First-principles data

formula, space group, functional, reflectance at 450 nm [%], reflectance at 550 nm [%], reflectance at 633 nm [%], reflectance at 650 nm [%]
TaTi₃N, "C2/m, no. 12", r2SCAN, 48, 53, 56, 57
PdNi₃Ti₈, "P4/mmm, no. 123", r2SCAN, 50, 59, 60, 60
Ag₃Pd₂Ca₄, "P3̄m1, no. 164", r2SCAN, 49, 70, 70, 70
BiDy₂O₂, "I4/mmm, no. 139", r2SCAN, 16, 45, 65, 66
InSbTe₃, "P2₁/m, no. 11", r2SCAN+rVV10, 57, 51, 49, 49
SnInPt₂, "P6̄m2, no. 187", r2SCAN, 48, 57, 63, 62
HfCoNiAl, F-43m, r2SCAN, 36, 55, 56, 56
Y₃Ge₂S, "Immm, no. 71", r2SCAN, 30, 34, 39, 40